Computed values

methylated amorphous SiO2 (a model of SiOCH), with 2.8 Si-CH3 and 1.4 OH per nm², reaction O-H* + MoOF4 → O-MoOF3* + HF, 1.45 nm² cell, gas at 10 Pa; transition-state theory on optB88-vdW//r2SCAN+rVV10 (remark: r2SCAN+rVV10 missed its lab check on sticking probabilities; one patch of a glass that a learned potential made; the slab may have a lower form); log10 of the net turnover frequency in s⁻¹ at 150 °C, neglecting competing reactions 0.4; log10 of the net turnover frequency in s⁻¹ at 250 °C, neglecting competing reactions 0.2; log10 of the net turnover frequency in s⁻¹ at 350 °C, neglecting competing reactions 0.0; log10 of the net turnover frequency in s⁻¹ at 450 °C, neglecting competing reactions 0.0
clean W(110), reaction Hf(NO3)4 → HfN4O12* (with its ring open) at a full inhibitor layer of acetylacetone (enol) (bound by Hacac → C5H7O2* + ½ H2; 2.7 per nm²), lateral cell area 1.48 nm², under 10 Pa of gas; transition-state theory on r2SCAN+rVV10 (remark: not checked against measurements; an upper limit; other bonds change too; with estimated vibrations); log10 of the net turnover frequency in s⁻¹ at 150 °C, neglecting competing reactions 4.1; log10 of the net turnover frequency in s⁻¹ at 250 °C, neglecting competing reactions 4.0; log10 of the net turnover frequency in s⁻¹ at 350 °C, neglecting competing reactions 4.0
amorphous Al2O3 with 7.2 OH/nm², reaction O-H* + HfCp2Me2 → O-Hf(C5H5)Me2* + CpH (HfCp2Me2 = bis(cyclopentadienyl)dimethylhafnium), lateral cell area 1.11 nm², under 10 Pa of gas; transition-state theory on optB88-vdW//r2SCAN+rVV10 (remark: r2SCAN+rVV10 missed its lab check on sticking probabilities; a lower path may exist; includes a surface proton's move; one patch of a glass that a learned potential made; the slab has a lower form; with estimated vibrations); log10 of the net turnover frequency in s⁻¹ at 150 °C, neglecting competing reactions 1.9; log10 of the net turnover frequency in s⁻¹ at 250 °C, neglecting competing reactions 1.0; log10 of the net turnover frequency in s⁻¹ at 350 °C, neglecting competing reactions 0.4; log10 of the net turnover frequency in s⁻¹ at 450 °C, neglecting competing reactions 0.0
clean Cu(111), reaction [C4H9S]* + HfCp(NMe2)3 → NMe2* + [C4H9S]Hf(C5H5)(NMe2)2 (HfCp(NMe2)3 = (cyclopentadienyl)tris(dimethylamido)hafnium) at a full inhibitor layer of butanethiol (bound by BuSH → C4H9S* + ½ H2; 6.1 per nm²), lateral cell area 1.48 nm², under 10 Pa of gas; transition-state theory on optB88-vdW//r2SCAN+rVV10 (remark: not checked against measurements; a structure isn't fully relaxed; a surface atom is drawn up, over an unknown barrier; an inhibitor lifts off the surface, over an unknown barrier; from a constrained structure, not a true saddle; the final products' energy is unknown; with estimated vibrations); log10 of the net turnover frequency in s⁻¹ at 150 °C, neglecting competing reactions -30.2; log10 of the net turnover frequency in s⁻¹ at 250 °C, neglecting competing reactions -24.9; log10 of the net turnover frequency in s⁻¹ at 350 °C, neglecting competing reactions -21.3
clean Ru(0001), reaction WF6 → WF5* + F*, lateral cell area 1.01 nm², under 10 Pa of gas; transition-state theory on r2SCAN+rVV10 (remark: this method missed its lab check on sticking probabilities; a higher saddle may lie on the way; the product can fall back, so it assumes a further step that takes 1 s); log10 of the net turnover frequency in s⁻¹ at 150 °C, neglecting competing reactions 4.0; log10 of the net turnover frequency in s⁻¹ at 250 °C, neglecting competing reactions 2.5; log10 of the net turnover frequency in s⁻¹ at 350 °C, neglecting competing reactions 0.1; log10 of the net turnover frequency in s⁻¹ at 450 °C, neglecting competing reactions -1.6
a-Si3N4 surface bearing 4.3 NH2 groups and 4.3 NH groups per nm², reaction [C5H7O2]* + Hf(OiPr)4 → OiPr* + [C5H7O2]Hf(OiPr)3 (Hf(OiPr)4 = tetraisopropoxohafnium) at a full inhibitor layer of acetylacetone (enol) (bound by Hacac + NH2* → C5H7O2* + NH3; 3.4 per nm²), lateral cell area 1.16 nm², under 10 Pa of gas; transition-state theory on r2SCAN+rVV10 (remark: not checked against measurements; crowded by its periodic images; from a constrained structure, not a true saddle; its edge-sharing tetrahedra may be unusually reactive; one patch of a glass that a learned potential made; the final products' energy is unknown; the slab has a lower form; with estimated vibrations); log10 of the net turnover frequency in s⁻¹ at 150 °C, neglecting competing reactions -55.9; log10 of the net turnover frequency in s⁻¹ at 250 °C, neglecting competing reactions -46.4; log10 of the net turnover frequency in s⁻¹ at 350 °C, neglecting competing reactions -40.0
clean TiN (100) facet, reaction Si(nBu)(OH)3 → C4H11O3Si* + H* (by O-H scission, with the H going to the surface's N; Si(nBu)(OH)3 = butyltrihydroxysilane), lateral cell area 1.16 nm², under 10 Pa of gas; transition-state theory on optB88-vdW//r2SCAN+rVV10 (remark: r2SCAN+rVV10 missed its lab check on sticking probabilities; the product can fall back, so it assumes a further step that takes 1 s); log10 of the net turnover frequency in s⁻¹ at 150 °C, neglecting competing reactions 2.4; log10 of the net turnover frequency in s⁻¹ at 250 °C, neglecting competing reactions 2.1; log10 of the net turnover frequency in s⁻¹ at 350 °C, neglecting competing reactions -0.4; log10 of the net turnover frequency in s⁻¹ at 450 °C, neglecting competing reactions -2.5
amorphous HfO2 with 6.7 OH/nm², reaction O-H* + Hf(MeCp)2Me(OMe) → O-Hf(MeCp)2(OMe)* + CH4 (Hf(MeCp)2Me(OMe) = methoxo(methyl)bis(methylcyclopentadienyl)hafnium) at a full inhibitor layer of aniline (bound by aniline + OH* → C6H6N* + H2O; 4.2 per nm²), lateral cell area 1.19 nm², under 10 Pa of gas; transition-state theory on HSE06-D3(BJ)//r2SCAN+rVV10 (remark: not checked against measurements; a surface atom is drawn up, over an unknown barrier; from a constrained structure, not a true saddle; one patch of a glass that a learned potential made; the final products' energy is unknown; with estimated vibrations); log10 of the net turnover frequency in s⁻¹ at 150 °C, neglecting competing reactions -40.2; log10 of the net turnover frequency in s⁻¹ at 250 °C, neglecting competing reactions -33.5; log10 of the net turnover frequency in s⁻¹ at 350 °C, neglecting competing reactions -28.9